Simulation summary

Calculations on In2O3:Sb (Ia-3, [Sb] = 9.5×10²⁰ cm⁻³, 3.12% of In sites) (neutral dopant in a periodic supercell, site coordinated by 6 O, undoped r2SCAN lattice parameters, site symmetry -3, without SOC) with TASK on r2SCAN geometries (remark: the same calculation in HSE06 missed its lab check; another form is close in energy, and other methods may prefer it) yield a band-filling shift of the absorption edge for as many electrons in the rigid bands of the dopant-free host of 1.623 eV, an electron optical mass (pristine host, rigid-band model, same carrier concentration) of 0.461 m_e and an unscreened ħω_p (undoped host, rigid bands, same electron concentration) of 2.39 eV. Calculations on InP (F-43m) at a substitutional Mn doping level of 6.1×10²⁰ cm⁻³ (In-site dopant fraction x = 3.12%) (periodic neutral dopants, r2SCAN+rVV10 lattice of the undoped material, dopant site symmetry -43m, SOC not included) with r²SCAN (remark: the same calculation in HSE06 missed its lab check) yield an upward shift of the absorption onset energy of 0.143 eV. Calculations on silicon-doped GaAlAs2 (P-4m2) containing 3.4×10²⁰ cm⁻³ of substitutional Si_Ga (3.12% of that sublattice) (neutral dopants arranged periodically in an ordered alloy, fixed undoped r2SCAN cell, without spin-orbit interaction) with r²SCAN (remark: the same calculation in HSE06 missed its lab check) yield a band-filling shift of the absorption edge for as many electrons in the rigid bands of the dopant-free host of 0.312 eV, an electron optical mass (pristine host, rigid-band model, same carrier concentration) of 0.277 m_e and an unscreened ħω_p (undoped host, rigid bands, same electron concentration) of 1.31 eV. With TASK on r2SCAN geometries, we obtain for ZnTe (F-43m) at a substitutional As doping level of 2.8×10²⁰ cm⁻³ (Te-site dopant fraction x = 1.56%) (neutral dopants in a periodic supercell, lattice constants fixed at the undoped r2SCAN+rVV10 values, without SOC) (remark: the same calculation in HSE06 missed its lab check) an upward shift of the absorption onset energy of 0.151 eV, a free-hole optical mass m_opt of 0.532 m_e and an intraband plasma frequency of 0.849 eV. With r²SCAN, we obtain for ZnSe (F-43m) at 6.25% Cu occupancy of the Zn site (1.4×10²¹ Cu atoms per cm³) (periodically repeated neutral dopants, lattice constants fixed at the undoped r2SCAN values, no SOC) (remark: the same calculation in HSE06 missed its lab check) a Burstein–Moss shift ΔE_BM (undoped host, rigid bands, same hole concentration) of 0.428 eV, a rigid-band optical mass of the undoped host at the same hole density of 0.717 m_e and an unscreened plasma frequency ħω_p (rigid-band model of the undoped host, same hole density) of 1.63 eV. With TASK on r2SCAN geometries, we obtain for CdTe (F-43m) at a substitutional Cu doping level of 9.0×10²⁰ cm⁻³ (Cd-site dopant fraction x = 6.25%) (neutral dopants in a periodic supercell, lattice constants fixed at the undoped r2SCAN+rVV10 values, without SOC) (remark: the same calculation in HSE06 missed its lab check) an upward shift of the absorption onset energy of 0.080 eV. Calculations on In2O3:Ta (Ia-3, [Ta] = 4.8×10²⁰ cm⁻³, 1.56% of In sites) (neutral dopant in a periodic supercell, site coordinated by 6 O, undoped r2SCAN lattice parameters, site symmetry 2, without SOC) with LAK on r2SCAN geometries (remark: the same calculation in HSE06 missed its lab check; another form is close in energy, and other methods may prefer it) yield a band-filling shift of the absorption edge for as many electrons in the rigid bands of the dopant-free host of 1.184 eV, an electron optical mass (pristine host, rigid-band model, same carrier concentration) of 0.392 m_e and an unscreened ħω_p (undoped host, rigid bands, same electron concentration) of 1.83 eV. With HSE06 on r2SCAN geometries, we obtain for InAs (F-43m) at a substitutional Ca doping level of 5.6×10²⁰ cm⁻³ (In-site dopant fraction x = 3.12%) (neutral dopants in a periodic supercell, lattice constants fixed at the undoped r2SCAN+rVV10 values, without SOC) (remark: this method missed its lab check) an upward shift of the absorption onset energy of 0.458 eV, a free-hole optical mass m_opt of 0.506 m_e and an intraband plasma frequency of 1.23 eV. Calculations on ZnTe (F-43m) with P on 1.56% of the Te sites (2.8×10²⁰ cm⁻³) (periodic array of neutral dopants, at the undoped r2SCAN+rVV10 lattice, no spin-orbit coupling) with r²SCAN (remark: the same calculation in HSE06 missed its lab check) yield a Burstein–Moss shift ΔE_BM (undoped host, rigid bands, same hole concentration) of 0.198 eV, a rigid-band optical mass of the undoped host at the same hole density of 0.509 m_e and an unscreened plasma frequency ħω_p (rigid-band model of the undoped host, same hole density) of 0.868 eV. With TASK on r2SCAN geometries, we obtain for Ge-doped InGaZnO4 (R3m, 11.1% of Zn sites substituted, 1.4×10²¹ cm⁻³) (crystalline, separate Ga and Zn layers, periodic dopants (q = 0, site sym. m), undoped r2SCAN cell, w/o SOC) (remark: the same calculation in HSE06 missed its lab check) a band-filling shift of the absorption edge for as many electrons in the rigid bands of the dopant-free host of 1.798 eV, an electron optical mass (pristine host, rigid-band model, same carrier concentration) of 0.639 m_e and an unscreened ħω_p (undoped host, rigid bands, same electron concentration) of 2.43 eV. With HSE06 on r2SCAN geometries, we obtain for InGaZnO4 (R3m) with Re on 11.1% of the In sites (1.4×10²¹ cm⁻³) (crystal with Ga and Zn in separate layers, periodic array of neutral dopants, at the undoped r2SCAN lattice, no spin-orbit coupling) (remark: this method missed its lab check) a band-filling shift of the absorption edge for as many electrons in the rigid bands of the dopant-free host of 1.341 eV, an electron optical mass (pristine host, rigid-band model, same carrier concentration) of 0.455 m_e and an unscreened ħω_p (undoped host, rigid bands, same electron concentration) of 2.03 eV. With HSE06 on r2SCAN geometries, we obtain for Zn2SnO4 (P4122) with W on 6.25% of the Zn sites (1.5×10²¹ cm⁻³) (periodic array of neutral dopants, site beside 6 O, at the undoped r2SCAN lattice, site symmetry 2, no spin-orbit coupling) (remark: this method missed its lab check) a band-filling shift of the absorption edge for as many electrons in the rigid bands of the dopant-free host of 1.384 eV, an electron optical mass (pristine host, rigid-band model, same carrier concentration) of 0.454 m_e and an unscreened ħω_p (undoped host, rigid bands, same electron concentration) of 2.17 eV. Calculations on GaSb (F-43m) with Ge on 3.12% of the Sb sites (5.5×10²⁰ cm⁻³) (periodic array of neutral dopants, at the undoped r2SCAN+rVV10 lattice, no spin-orbit coupling) with LAK on r2SCAN geometries (remark: the same calculation in HSE06 missed its lab check) yield an upward shift of the absorption onset energy of 0.429 eV, a free-hole optical mass m_opt of 0.326 m_e and an intraband plasma frequency of 1.52 eV. With HSE06 on r2SCAN geometries, we obtain for ZnTe (F-43m) at a substitutional Al doping level of 5.6×10²⁰ cm⁻³ (Zn-site dopant fraction x = 3.12%) (neutral dopants in a periodic supercell, lattice constants fixed at the undoped r2SCAN+rVV10 values, without SOC) (remark: this method missed its lab check; the sampled k-points may miss some valleys) an increase in the optical gap ΔE_g,opt (undoped host, equal electron density in jellium) of 0.664 eV, an optical mass m_opt with the donors replaced by host atoms and jellium at the same free-electron count of 0.244 m_e and a Drude plasma frequency of the pristine host with the same electron concentration and a uniform compensating background of 1.77 eV. With LAK on r2SCAN geometries, we obtain for GaSb (F-43m) at a substitutional Ge doping level of 5.5×10²⁰ cm⁻³ (Ga-site dopant fraction x = 3.12%) (neutral dopants in a periodic supercell, lattice constants fixed at the undoped r2SCAN+rVV10 values, without SOC) (remark: the same calculation in HSE06 missed its lab check) a band-filling shift of the absorption edge for as many electrons in the rigid bands of the dopant-free host of 0.501 eV, an electron optical mass (pristine host, rigid-band model, same carrier concentration) of 0.178 m_e and an unscreened ħω_p (undoped host, rigid bands, same electron concentration) of 2.06 eV. Calculations on MgZnO2 (Pmc21) with 6.25% of the O sites occupied by H (2.6×10²¹ cm⁻³) (ordered alloy, periodic array of neutral dopants, site beside 2 Mg and 2 Zn, at the undoped r2SCAN lattice, site symmetry m, no spin-orbit coupling) with LAK on r2SCAN geometries (remark: the same calculation in HSE06 missed its lab check; another form is close in energy, and other methods may prefer it) yield a band-filling shift of the absorption edge for as many electrons in the rigid bands of the dopant-free host of 1.577 eV, an electron optical mass (pristine host, rigid-band model, same carrier concentration) of 0.596 m_e and an unscreened ħω_p (undoped host, rigid bands, same electron concentration) of 2.47 eV. Calculations on GaAlAs2 in the P-4m2 structure with 6.25% Te occupancy of the As sublattice (1.4×10²¹ cm⁻³) (neutral dopants arranged periodically in an ordered alloy, fixed undoped r2SCAN cell, without spin-orbit interaction) with HSE06 on r2SCAN geometries (remark: this method missed its lab check; the sampled k-points may miss some valleys) yield an increase in the optical gap ΔE_g,opt (undoped host, equal electron density in jellium) of 0.457 eV, an optical mass m_opt with the donors replaced by host atoms and jellium at the same free-electron count of 0.354 m_e and a Drude plasma frequency of the pristine host with the same electron concentration and a uniform compensating background of 2.31 eV. With r²SCAN, we obtain for ZnO (P63mc) with Y on 1.39% of the Zn sites (5.9×10²⁰ cm⁻³) (periodic array of neutral dopants, at the undoped r2SCAN lattice, no spin-orbit coupling) (remark: the same calculation in HSE06 missed its lab check) a band-filling shift of the absorption edge for as many electrons in the rigid bands of the dopant-free host of 0.956 eV, an electron optical mass (pristine host, rigid-band model, same carrier concentration) of 0.395 m_e and an unscreened ħω_p (undoped host, rigid bands, same electron concentration) of 1.43 eV. Calculations on Zn2SnO4 (P4122) doped with 3.1×10^21 cm^-3 F on O sites (6.25% substitution) (ordered neutral dopants, site coordinated by 3 Zn + 1 Sn, undoped-host r2SCAN lattice, point symmetry 1, no SOC) with r²SCAN (remark: the same calculation in HSE06 missed its lab check; another form is close in energy, and other methods may prefer it) yield a band-filling shift of the absorption edge for as many electrons in the rigid bands of the dopant-free host of 1.912 eV, an electron optical mass (pristine host, rigid-band model, same carrier concentration) of 0.591 m_e and an unscreened ħω_p (undoped host, rigid bands, same electron concentration) of 2.68 eV. With LAK on r2SCAN geometries, we obtain for GaN (P63mc) with Zr on 2.78% of the Ga sites (1.2×10²¹ cm⁻³) (periodic array of neutral dopants, at the undoped r2SCAN lattice, no spin-orbit coupling) (remark: the same calculation in HSE06 missed its lab check) a band-filling shift of the absorption edge for as many electrons in the rigid bands of the dopant-free host of 1.488 eV, an electron optical mass (pristine host, rigid-band model, same carrier concentration) of 0.460 m_e and an unscreened ħω_p (undoped host, rigid bands, same electron concentration) of 1.91 eV. With LAK on r2SCAN geometries, we obtain for In2O3:Se (Ia-3, [Se] = 9.5×10²⁰ cm⁻³, 3.12% of In sites) (neutral dopant in a periodic supercell, site coordinated by 6 O, undoped r2SCAN lattice parameters, site symmetry 1, without SOC) (remark: the same calculation in HSE06 missed its lab check; another form is close in energy, and other methods may prefer it) a band-filling shift of the absorption edge for as many electrons in the rigid bands of the dopant-free host of 1.184 eV, an electron optical mass (pristine host, rigid-band model, same carrier concentration) of 0.392 m_e and an unscreened ħω_p (undoped host, rigid bands, same electron concentration) of 1.83 eV. With r²SCAN, we obtain for CdTe (F-43m) at a substitutional As doping level of 4.5×10²⁰ cm⁻³ (Te-site dopant fraction x = 3.12%) (neutral dopants in a periodic supercell, lattice constants fixed at the undoped r2SCAN+rVV10 values, without SOC) (remark: the same calculation in HSE06 missed its lab check) a Burstein–Moss shift ΔE_BM (undoped host, rigid bands, same hole concentration) of 0.247 eV, a rigid-band optical mass of the undoped host at the same hole density of 0.614 m_e and an unscreened plasma frequency ħω_p (rigid-band model of the undoped host, same hole density) of 1.01 eV. Calculations on InSb (F-43m) with Sn on 3.12% of the In sites (4.5×10²⁰ cm⁻³) (periodic array of neutral dopants, at the undoped r2SCAN+rVV10 lattice, no spin-orbit coupling) with r²SCAN (remark: the same calculation in HSE06 missed its lab check) yield a band-filling shift of the absorption edge for as many electrons in the rigid bands of the dopant-free host of 1.016 eV, an electron optical mass (pristine host, rigid-band model, same carrier concentration) of 0.181 m_e and an unscreened ħω_p (undoped host, rigid bands, same electron concentration) of 1.86 eV. Calculations on Zn2SnO4 (P4122) with H on 1.56% of the O sites (7.7×10²⁰ cm⁻³) (periodic array of neutral dopants, site beside 3 Zn and 1 Sn, at the undoped r2SCAN lattice, site symmetry 1, no spin-orbit coupling) with LAK on r2SCAN geometries (remark: the same calculation in HSE06 missed its lab check) yield a band-filling shift of the absorption edge for as many electrons in the rigid bands of the dopant-free host of 0.942 eV, an electron optical mass (pristine host, rigid-band model, same carrier concentration) of 0.400 m_e and an unscreened ħω_p (undoped host, rigid bands, same electron concentration) of 1.63 eV. With TASK on r2SCAN geometries, we obtain for GaN (P63mc) with Zr on 6.25% of the Ga sites (2.7×10²¹ cm⁻³) (periodic array of neutral dopants, at the undoped r2SCAN lattice, no spin-orbit coupling) (remark: the same calculation in HSE06 missed its lab check; dopant states pin the Fermi level, so the carrier count is an estimate) a band-filling shift of the absorption edge for as many electrons in the rigid bands of the dopant-free host of 1.730 eV, an electron optical mass (pristine host, rigid-band model, same carrier concentration) of 0.487 m_e and an unscreened ħω_p (undoped host, rigid bands, same electron concentration) of 2.12 eV. Calculations on wz-CdS (P6_3mc) with Ga substituting on 6.25% of the Cd sites, 1.2×10²¹ cm⁻³ (neutral dopants in a periodic supercell, lattice constants fixed at the undoped r2SCAN+rVV10 values, without SOC) with TASK on r2SCAN geometries (remark: the same calculation in HSE06 missed its lab check) yield a band-filling shift of the absorption edge for as many electrons in the rigid bands of the dopant-free host of 1.312 eV, an electron optical mass (pristine host, rigid-band model, same carrier concentration) of 0.530 m_e and an unscreened ħω_p (undoped host, rigid bands, same electron concentration) of 1.80 eV. Calculations on γ-polytype InSe (R3m) where Cl occupies 2% of the Se sites, dopant density 3.4 × 10²⁰ cm⁻³ (bulk layered structure, periodic neutral dopants, site beside 3 In in the upper half of the layer (along z), host r2SCAN+rVV10 lattice, SOC off) with r2SCAN on r2SCAN+rVV10 geometries (remark: the same calculation in HSE06 missed its lab check) yield a band-filling shift of the absorption edge for as many electrons in the rigid bands of the dopant-free host of 0.831 eV, an electron optical mass (pristine host, rigid-band model, same carrier concentration) of 0.314 m_e and an unscreened ħω_p (undoped host, rigid bands, same electron concentration) of 1.22 eV. Calculations on CdTe (F-43m) at a substitutional Br doping level of 4.5×10²⁰ cm⁻³ (Te-site dopant fraction x = 3.12%) (neutral dopants in a periodic supercell, lattice constants fixed at the undoped r2SCAN+rVV10 values, without SOC) with HSE06 on r2SCAN geometries (remark: this method missed its lab check) yield a band-filling shift of the absorption edge for as many electrons in the rigid bands of the dopant-free host of 1.142 eV, an electron optical mass (pristine host, rigid-band model, same carrier concentration) of 0.342 m_e and an unscreened ħω_p (undoped host, rigid bands, same electron concentration) of 1.35 eV.